First-principles data

At the r2SCAN level, AgZnInS3 (Cm) shows a ΔHf of -0.71 eV/atom. At the WC level, Ti4CN (I-4m2) (remark: doubtful: it includes the strain energy of another functional's geometry) shows a ΔHf of -1.15 eV/atom. At the PBEsol level, Fe8Co3Ni (C2/m) shows a ΔHf of 0.01 eV/atom. At the MACE-MPA-0 (machine-learned potential) level, Cs2SeSO5 (P1) shows a ΔHf of -1.57 eV/atom. According to rMS-RPBEl, ordered PbS0.2Se0.8 (R3m) has a ΔHf of -0.33 eV/atom. According to LAK, ordered CGe0.4Si0.6 (R3m) (remark: doubtful: it includes the strain energy of another functional's geometry) has a ΔHf of 0.67 eV/atom. At the SevenNet-l3i5 (machine-learned potential) level, TaTi2Mo3Al2 (C2) shows a ΔHf of -0.32 eV/atom. According to r2SCAN, ZrNbTiN3 (P6322) has a ΔHf of -1.40 eV/atom. According to rVV10, H2InI2Br3 (P1) has a ΔHf of -0.60 eV/atom. At the PBEsol level, Y2Sc2CAs2 (I4/mmm) shows a ΔHf of -1.11 eV/atom. At the r²SCAN+rVV10+SOC level, Sn6STe5 (P-3m1) shows a ΔHf of -0.29 eV/atom. According to rev-vdW-DF2, PtBr2ClI (C2/m) has a ΔHf of -0.53 eV/atom.